Formula, Space group, Case, Method, Theoretical widest gap near the Fermi level [eV], Theoretical gap between filled and empty levels [eV], Net spin moment of the cell [μB], Largest spin moment on one atom [μB]
Cl6 Os1 Tl1, "R-3m, No. 166", "neutral point defect Cl_Os, 32-site supercell", HSE06, 1.866, 1.866, 3, 2.145